r2SCAN run on intermetallic La2OsRu2Ni (C2/m, monoclinic) finished: mean atomic volume = 18 Å³ per atom
PBEsol run on intermetallic IrMn7 (Fm-3m, cubic), -0.5% strain applied along the [001] axis finished: mean atomic volume = 11 Å³ per atom